Calculated properties

Crystal; Theory; Energy referenced to the starting point [eV]
Si: silicon with 2 Si added, structure 317e91; PBEsol; 0.00
HfO2: monoclinic HfO2 with 2 N and 1 O added, structure efdc2d; PBEsol; -3.51
Al2O3: α-Al2O3 with 3 H added, in charge state +1, structure f5dcf3; PBEsol; -2.10
GaN: GaN with 1 F, 1 N and 1 Si added, and 1 Ga removed, structure c17626; PBEsol; -1.22
Ru: the Ru(0001) surface with 1 F and 2 H added, structure 4b8cc0; PBEsol; -3.72
SiO2: α-quartz with 1 N, 2 Na and 2 H added, and 1 O removed, in charge state +1, structure 373f4c; PBEsol; 0.76
ZrO2: monoclinic ZrO2 with 1 H added, in charge state +1, structure 94f585; PBEsol; -0.69
SiC: 4H-SiC with 3 C added, in charge state +1, structure 4235ee; PBEsol; -1.16
Cu: the Cu(111) surface with 3 O and 3 H added, structure 6a3cdc; PBEsol; -3.28
AlN: AlN with 1 Ge, 1 O and 1 H added, and 1 Al and 2 N removed, structure ec6509; PBEsol; -2.92